Calculated properties

formula & space group & case & method & energy of substitution [eV] \\
\hline
ZrIBr2 & Cmcm & S substituting for Br, 1 in 16 & rVV10 & -0.1 \\